Simulation summary

According to r2SCAN with HSE06 band edges, O(N) in Hf2 N2 O1 in P1, #1 (Wyckoff position 1a at (0.5, 0.26, 0.03), chemical potentials most favourable to the defect) (remark: further charges may be stable) has a midgap formation energy of -0.37 eV.
According to r2SCAN with spin–orbit coupling, MoFeNiPt in I-4m2 has an orbital moment per Mo atom (M ∥ c) of 0.011 Bohr magnetons, an orbital moment per Ni atom (M ∥ c) of -0.003 Bohr magnetons, a Mo orbital magnetic moment (spin quantization axis along [110]) of -0.002 Bohr magnetons and a Fe orbital magnetic moment (spin quantization axis along [110]) of 0.063 Bohr magnetons.
According to r2SCAN, MnRhTiS4 in Cm has an rms vibrational amplitude of Ti in the a direction at 298 K of 0.086 Å, an rms vibrational amplitude of Ti in the b direction at 298 K of 0.087 Å, an rms vibrational amplitude of titanium in the c direction at 298 K of 0.077 Å, an rms vibrational amplitude of S in the a direction at 298 K of 0.087 Å, an rms vibrational amplitude of S in the b direction at 298 K of 0.083 Å and an rms vibrational amplitude of sulfur in the c direction at 298 K of 0.082 Å.
According to r2SCAN+rVV10, monoclinic B4C(010) covered by cubic PbSe(100) has a W_sep of 2.08 J/m2 and an interfacial dipole energy of -0.53 eV.
According to r2SCAN, Hf1 Pd1 Pt6 in P4/mmm, #123 has a hafnium electric field gradient (Vzz) of -5.33 ×10²¹ V/m², an absolute value of the nuclear quadrupole coupling constant of hafnium of 435 MHz and a highest nuclear quadrupole resonance frequency of hafnium of 93.1 MHz.
At the r2SCAN with spin–orbit coupling level, TiV3 in Cmcm shows a Ti orbital magnetic moment (spin quantization axis along [2 −1 0]) of -0.006 Bohr magnetons.
According to r2SCAN, recoil-free γ-ray resonance absorption by gold-197 in Au2 La4 O9 in Pbcn, #60 has a QS(Au) of 1.29 mm/s, a gold electric field gradient (Vzz) of 12.0 ×10²¹ V/m² and an EFG asymmetry parameter η at the Au site of 0.27.
According to r2SCAN+U, SrBiMnFeO6 in R3 has an rms vibrational amplitude of iron in the c direction at 298 K of 0.065 Å, an rms vibrational amplitude of iron in a direction perpendicular to c at 298 K of 0.064 Å, an rms vibrational amplitude of oxygen in the c direction at 298 K of 0.082 Å and an rms vibrational amplitude of oxygen in a direction perpendicular to c at 298 K of 0.082 Å.
According to r2SCAN with spin–orbit coupling, n-type conduction in Cl3 Hg1 Tl1 in Pnma, #62 has a S (300 K, doping 1e+21 cm⁻³) of -27 μV/K.
At the r2SCAN+rVV10 level, NiGa2Se4 in P-3m1 shows an rms vibrational amplitude of nickel in the c direction at 298 K of 0.108 Å, an rms vibrational amplitude of nickel in a direction perpendicular to c at 298 K of 0.094 Å, an rms vibrational amplitude of gallium in the c direction at 298 K of 0.099 Å, an rms vibrational amplitude of gallium in a direction perpendicular to c at 298 K of 0.100 Å, an rms vibrational amplitude of selenium in the c direction at 298 K of 0.098 Å and an rms vibrational amplitude of selenium in a direction perpendicular to c at 298 K of 0.093 Å.
According to r2SCAN, Ba2 O6 Sc1 Sn1 in Fm-3m, #225 has a spin stiffness D of 776 meV Å² and an exchange stiffness parameter of 2.2 pJ/m.
At the r2SCAN with HSE06 band edges level, Mo on Nb's site in Nb2O5 in P1 (site 1a at 0.71 0.47 0.0, in the growth that favours it most) (remark: further charges may be stable) shows a midgap formation energy of -0.78 eV.
According to HSE06, F(S) in Cd1 Cu2 Ge1 S2 Se2 in C2, #5 has a charge-state transition level (+/−) referenced to the VBM of 0.91 eV and a charge-state transition level (+/−) under the CBM of 0.29 eV.
At the r2SCAN level, C1 O3 Zr8 in C2/m, #12 shows an interstitial electron count per f.u. of 0.23.
According to r2SCAN+rVV10, monolayer MoS2 contacted by WSi2(110) (remark: the sheet didn't stay whole) has a vacuum level shift on adding the 2D layer of 0.345 eV.
At the r2SCAN level, Ir1 Mg2 Pt1 in P4/mmm, #123 shows an iridium electric field gradient (Vzz) of 4.99 ×10²¹ V/m² and an EFG asymmetry parameter η at the Ir site of 0.00.
According to r2SCAN+rVV10, recoil-free γ-ray resonance absorption by gold-197 in Au1 I1 Te1 in P21/c, #14 has a QS(Au) of 2.10 mm/s, a gold electric field gradient (Vzz) of 19.6 ×10²¹ V/m² and an EFG asymmetry parameter η at the Au site of 0.28.
According to r2SCAN, Zr3Ir2PtAl3 in P-62m has an absolute value of the nuclear quadrupole coupling constant of iridium of 885 MHz, a highest nuclear quadrupole resonance frequency of iridium of 442 MHz, a platinum electric field gradient (Vzz) of 20.8 ×10²¹ V/m² and an EFG asymmetry parameter η at the Pt site of 0.00.
According to r2SCAN with HSE06's shift, a-Sb0.28Se0.72 has a calculated optical band gap Eg from the Tauc plot of 1.402 eV and a n(1550 nm) of 3.026.
At the HSE06 with spin–orbit coupling level, holes in Cs2 Pt3 Se4 in Fmmm, #69 shows a peak τ-scaled power factor σS²/τ at 300 K under the constraint abs(S) ≥ 100 μV K⁻¹ of 3.9 ×10¹⁰ W/(m K² s).
According to r2SCAN, Ag1 Au2 Ba2 in Immm, #71 has a gold electric field gradient (Vzz) of 22.8 ×10²¹ V/m², an EFG asymmetry parameter η at the Au site of 0.02, an absolute value of the nuclear quadrupole coupling constant of gold of 302 MHz and a highest nuclear quadrupole resonance frequency of gold of 151 MHz.
According to r2SCAN with spin–orbit coupling, Co2 Sc2 Zr1 in P4/mbm, #127 has an anisotropy constant K of 0.13 MJ/m³ and a MCA energy of 0.036 meV per magnetic atom.
At the r2SCAN+rVV10 level, recoil-free γ-ray resonance absorption by iridium-193 in Cl4 Cs2 I2 Ir1 in I4/mmm, #139 shows a QS(Ir) of 2.78 mm/s, an iridium electric field gradient (Vzz) of 18.0 ×10²¹ V/m² and an EFG asymmetry parameter η at the Ir site of 0.00.
At the r2SCAN level, Nd7 Pt3 in P63mc, #186 shows a platinum electric field gradient (Vzz) of 25.9 ×10²¹ V/m² and an EFG asymmetry parameter η at the Pt site of 0.62.